## Bi2Te3-type In2Te3, Se_In, 1 of 14 replaced
r2SCAN+rVV10 results
substitution energy: 1.30 eV

## beta-TaNO (P21/c), As substituting for N, 1 in 16
r2SCAN+SOC results
remark: doubtful: it includes the strain energy of another functional's geometry
substitution energy: 6.09 eV

## Sc5Ga3 (C2/m, #12), In_Ga (site 2 of 2), 1 of 12 replaced
HSE06 results
substitution energy: 0.51 eV

## Sb8Se3 (C2/m), S substituting for Se (3-fold site), 1 in 9
MS-PBEl results
remark: doubtful: it includes the strain energy of another functional's geometry
substitution energy: 0.22 eV

## Ta2TiSiC4 (P3m1, #156), W_Ta (site 1 of 2), 1 of 8 replaced
PET-OMAD-S (machine-learned potential) results
substitution energy: 0.99 eV

## FeGa3 (P42/mnm), Mn substituting for Ga (3-fold site), 1 in 24
PBEsol results
remark: doubtful
substitution energy: 1.66 eV

## Pt3In2 (P63/mmc, #194), Re_Pt, 1 of 24 replaced
HSE06 results
substitution energy: 3.27 eV

## NaTlO2 (I41/amd), Mg substituting for Na, 1 in 8
r2SCAN results
substitution energy: -1.71 eV

## tetragonal Pb3O4, Lu_Pb (3-fold site), 1 of 12 replaced
LDA results
remark: doubtful: it includes the strain energy of another functional's geometry
substitution energy: -3.82 eV

## K2NaInP2 (C2/c, #15), C_P, 1 of 8 replaced
MACE-MPA-0 (machine-learned potential) results
substitution energy: 4.05 eV

## Sc2Cu3Ga (R-3m), Si substituting for Ga, 1 in 4
SG4 results
substitution energy: -0.53 eV

## rhombohedral Bi (R-3m, #166), Y_Bi, 1 of 32 replaced
r2SCAN+SOC results
remark: doubtful: it includes the strain energy of another functional's geometry
substitution energy: -0.61 eV

## BaBiO3 (P-1), Se substituting for Bi (site 2 of 2), 1 in 6
r2SCAN results
substitution energy: 1.57 eV

## Y2CuZnAs2O2 (P-4m2, #115), Ag_Zn, 1 of 4 replaced
r2SCAN results
remark: doubtful
substitution energy: 1.13 eV

## Fe4Pd5 (I4/mmm, #139), Mn_Fe, 1 of 12 replaced
MACE-MPA-0 (machine-learned potential) results
remark: doubtful: the result may have an error that comes from the set-up or the analysis
substitution energy: -0.07 eV

## La2PtAuZn4 (Amm2, #38), Cu_Pt, 1 of 4 replaced
r2SCAN+rVV10 results
substitution energy: 1.77 eV

## CoCu3Al4 (P4/mmm, #123), Si_Al (next to 6 Al and 8 Cu), 1 of 16 replaced
SOGGA results
remark: doubtful: it includes the strain energy of another functional's geometry
substitution energy: 0.69 eV

## Cu2ZnGeTe4 (I-4, #82), Cd_Zn, 1 of 4 replaced
r2SCAN results
substitution energy: 0.18 eV

## AuAg3 (I4/mmm), Hg substituting for Au, 1 in 8
PBEsol results
remark: doubtful
substitution energy: 0.01 eV

## cubic BAs (F-43m, #216), Fe_B, 1 of 27 replaced
PBEsol results
substitution energy: 2.27 eV

## Si4C (Imm2, #44), Bi_Si (site 2 of 5), 1 of 40 replaced
rev-vdW-DF2 results
remark: doubtful: it includes the strain energy of another functional's geometry
substitution energy: 3.24 eV

## LiIO3 (P3, #143), Cd_Li, 1 of 6 replaced
WC results
remark: doubtful: it includes the strain energy of another functional's geometry
substitution energy: 3.42 eV

## CaNi4B (P6/mmm, #191), C_B, 1 of 6 replaced
PET-OMAD-S (machine-learned potential) results
substitution energy: 0.84 eV

## Ca3Pt4Zn7 (P-1, #2), Cd_Ca (18-fold site), 1 of 6 replaced
r2SCAN+SOC results
remark: doubtful: it includes the strain energy of another functional's geometry
substitution energy: 1.79 eV